Simulation summary

rVV10 run on triclinic C₄H₅NO₄Se [P1̄], +2.4% uniaxial strain along [010] (remark: doubtful: a label or description may not fit the structure that was computed) finished: average lateral strain = -1.037 %
PBEsol run on tetragonal B₂CNi₂U [I4/mmm], +1.5% uniaxial strain along [110] finished: average lateral strain = -0.379 %
r2SCAN run on trigonal AsGa₂In₂N₃ [P3m1], -1.6% uniaxial strain along [0001] finished: average lateral strain = 0.447 %
r2SCAN run on tetragonal HfPd₈ [I4/mmm], +1% uniaxial strain along [001] finished: average lateral strain = -0.407 %
HSE06 run on tetragonal Ba₄Hf₃O₁₀ [I4/mmm], -2% uniaxial strain along [001] finished: average lateral strain = 0.441 %
PBEsol run on tetragonal Co₄NNi₄ [I4/mmm], +2.4% uniaxial strain along [001] finished: average lateral strain = -0.682 %
HSE06+D3 run on VS2H [R3m], +3% uniaxial strain along [1-100] finished: average lateral strain = -0.667 %
r2SCAN run on trigonal Al₂CoCu₃Hf₂ [P3m1], +1.6% uniaxial strain along [11-20] finished: average lateral strain = -0.419 %
r2SCAN run on trigonal C₂Sn₂TiZr₃ [P3m1], +1.2% uniaxial strain along [11-20] finished: average lateral strain = -0.286 %
r2SCAN run on tetragonal BrCs₂F₆Fe [I4/mmm], +2.4% uniaxial strain along [110] finished: average lateral strain = -0.355 %
HSE06 run on trigonal LiNaO₂Zn [P3m1], -2.4% uniaxial strain along [0001] finished: average lateral strain = 0.566 %
r2SCAN run on Na5CuN2 [I4/mmm], -0.5% uniaxial strain along [001] finished: average lateral strain = 0.062 %
PBEsol run on rhombohedral B₂CrGaO₆ [R3̄], +1.5% uniaxial strain along [0001] finished: average lateral strain = -0.305 %
r2SCAN run on hexagonal TaTi₅ [P6̄2m], -1.2% uniaxial strain along [0001] finished: average lateral strain = 0.346 %
r2SCAN run on tetragonal B₂Co₉Ge₄ [I4̄2m], +3% uniaxial strain along [001] finished: average lateral strain = -0.783 %
HSE06 run on tetragonal Al₄GaN₂P₃ [I4̄m2], -0.5% uniaxial strain along [001] finished: average lateral strain = 0.162 %